amorphous InGaZnO4, O atom (bonded to 3 In and 1 Zn; 3.56 Å from the defect) (the lower in shift of 2 such) at interstitial H (charge -1; as H on metal; nearest metals In at 1.7 Å, Ga at 1.9 Å, Ga at 2.9 Å, In at 3.4 Å and In at 3.5 Å) by r2SCAN (remark: not checked against measurements; a learned potential made the glass; usually not the lowest form at this charge; without the cell's charged background, about 0.2 eV higher per unit of positive charge; with the core hole its sign may differ) -> initial-state oxygen 1s core-electron binding energy minus its mean value in the film without defects -0.35 eV, defect-induced initial-state shift in the O 1s binding energy of the same atom 0.15 eV